Computed values

At the DFT (PBEsol) level, the (100) surface of ZrGe (space group Pnma) (14.0 Å film) shows a specific surface energy of 2.3 J/m².
At the DFT (r2SCAN) level, the (11-20) facet of TiS (space group P-6m2, No. 187) (9.7 Å thick film) (remark: doubtful: it includes the strain energy of another functional's geometry) shows a specific surface energy of 1.8 J/m².
At the DFT (PBEsol) level, the (100) facet of Sn3Si2CGe4 (space group Imm2, No. 44) (4.0 Å thick film) shows a specific surface energy of 0.6 J/m².
According to revPBE+D3(BJ), the (001) surface of rock-salt LiBr (space group Fm-3m) (16.2 Å film) has a specific surface energy of 0.4 J/m².
According to DFT (PBE), the (10-10) facet of C14 Mg2Y (10.4 Å thick film) (remark: doubtful: it includes the strain energy of another functional's geometry) has a specific surface energy of 0.9 J/m².
According to PET-MAD-S 1.6 (machine-learned potential), the (110) facet of CaHfIrZn (space group F-43m, No. 216) (7.0 Å thick film) has a specific surface energy of 1.0 J/m².
According to DFT-LDA, the (001) facet of Cu3Al2 (space group C2/m, No. 12) (15.5 Å thick film) (remark: doubtful: it includes the strain energy of another functional's geometry) has a specific surface energy of 1.6 J/m².
According to DFT (PBE), the (11-20) facet of LaAgO2 (space group P6_3/mmc, No. 194) (3.8 Å thick film) has a specific surface energy of 0.5 J/m².